DFT results

## HfSnS3O (Cm)
r2SCAN meta-GGA results
remark: doubtful: the cell and its end members may not have kept one structure
enthalpy of mixing ΔH_mix from the P4̄21m end members HfSnO₄ and HfSnS₄: 50.57 meV/atom